DFT results

rev-vdW-DF2 predicts that solid Os(C10H22N2)O2 (C10H22N2 has SMILES CC(C)(C)[N-]CC[N-]C(C)(C)C) (molecular crystal, space group Pbcn, 4 formula units per primitive cell) has a density of 2.082 g/cm3, a minimum cell length of 6.107 Å, an intermediate lattice parameter of 12.469 Å, a longest cell axis length of 16.446 Å and a lowest zone-center optical phonon frequency of 15 cm-1.
rev-vdW-DF2 predicts that solid Sr(C12H26O6)(hfac)2 (C12H26O6 has SMILES COCCOCCOCCOCCOCCOC) (molecular crystal, space group C2/c, 4 formula units per primitive cell, hypothetical packing copied from the Ba analogue) has a density of 1.714 g/cm3 and a lattice parameter (unique axis) of 13.969 Å.
rev-vdW-DF2 predicts that solid Ru(hfac)3 (molecular crystal, space group P21/c, 4 formula units per primitive cell, hypothetical packing copied from the Cr analogue) has a density of 2.222 g/cm3 and a lattice parameter (unique axis) of 12.946 Å.
PBEsol gives randomly placed As atoms on Rh sites in Rh in Fm-3m (12.0 per 100 lattice sites) a density of 12.1 g/cm3 and a volumetric strain with respect to the ideal crystal with an equal number of sites (error bar of at least 0.5 percentage points) of 1.5 %.
r2SCAN+rVV10 predicts that (Mg, W) co-doped monoclinic Hf0.5Zr0.5O2 (P21/c) with 6.25% Mg and 6.25% W on the cation sites (stress-free, one quasi-random Hf14Zr14Mg2W2O64 cell) has a density of 7.897 g/cm3 and an effective frequency of the polar phonons of 340 cm-1.
rev-vdW-DF2 gives solid Fe(C7H9O)(C5H5) (C7H9O has SMILES CC(O)c1cc[cH-]c1) (molecular crystal, space group I41cd, 8 formula units per primitive cell) a density of 1.545 g/cm3, a lattice constant a of 22.981 Å and a lattice constant c of 7.494 Å.
PBEsol gives a random distribution of silicon vacancies in hexagonal VSi2 in P6222, no. 180 (12.2 per 100 lattice sites, or 18% of the Si sites, begun with parallel moments) (remark: the lattice partly rebuilt itself on relaxing; a cell changed shape, which a film might not allow) a density of 4.52 g/cm3 and a volumetric strain with respect to the ideal crystal with an equal number of sites (error bar of at least 0.5 percentage points) of -4.8 %.
r2SCAN+rVV10 predicts that the P42/nmc polymorph of ZrO2 with an overall cation-site Al occupancy of 12.5%, a compensating O-site vacancy fraction of 3.12% and the dopants ordered to fill contiguous cation planes one at a time, perpendicular to the polar polymorph's c axis (stress-free, Zr28Al4O62 cell) has a density of 5.739 g/cm3.
r2SCAN+rVV10 predicts that (Y, V) co-doped monoclinic HfO2 (P21/c) with 6.25% Y and 6.25% V on the cation sites (stress-free, one quasi-random Hf28Y2V2O64 cell) has a density of 9.488 g/cm3 and an effective frequency of the polar phonons of 326 cm-1.
PBEsol gives non-crystalline Ru35Nb65 (melt-quenched) (remark: not fully relaxed; a learned potential made the glass) a density of 9.53 g/cm3.
r2SCAN+rVV10 gives anion-substituted WZ Zn0.67Mg0.33O ([Se] = 4.17% of anions) (stress-free, one quasi-random Zn32Mg16O46Se2 cell) a density of 4.850 g/cm3, an effective polar phonon frequency perpendicular to the c axis of 429 cm-1 and an effective polar phonon frequency along c of 392 cm-1.
rev-vdW-DF2 predicts that solid Er(C14H26NO2)3 (C14H26NO2 has SMILES COCCN=C(C=C([O-])C(C)(C)C)C(C)(C)C) (molecular crystal, space group P21/c, 4 formula units per primitive cell) has a density of 1.287 g/cm3 and a lattice parameter (unique axis) of 26.922 Å.